Task: estimate the r²SCAN with semicore states result for a Zn atom (bonded to 5 O at 1.98 to 2.20 Å) in amorphous In-Zn oxide (In:Zn = 1:2) (defect-free, quenched sample 2) (remark: such values missed their lab check; a learned potential made the glass; the sign means little, as η is near 1).
Answer: QCC C_Q for Zn-67 14.2 MHz